Computed values

| Compound | System | Functional | Remark | Ba segregation energy relative to the film center, negative if favourable [eV per Ba] |
|---|---|---|---|---|
| slab model of the orthorhombic Pca21 Hf0.5Zr0.5O2 (001) surface (free-standing, 6 cation layers) | polarization parallel to c, Hf and Zr on alternate planes, 1×2 cell, 2 × (OH⁻ added at the polarization's positive face, H⁺ added at its negative face), 1 Ba substituting Hf and 1 O vacancy per 53 Å² cell, dopants in the outermost cation layer at the polarization's positive face | r2SCAN on r2SCAN+rVV10 geometries | the same calculation in r2SCAN+rVV10 missed its lab check; includes a lasting rearrangement of the host; includes a rearrangement of a face with the dopants in the middle | -2.276 |